{"compound": "Pr2MgO4", "space_group": "Cmce, #64", "system": "element: Mg", "method": "r²SCAN", "Mg EFG V_zz [10²¹ V/m²]": 3.67, "magnesium quadrupole asymmetry parameter": 0.14, "quadrupole coupling of ²⁵Mg [MHz]": 17.66, "frequency of ²⁵Mg's highest NQR line [MHz]": 5.28}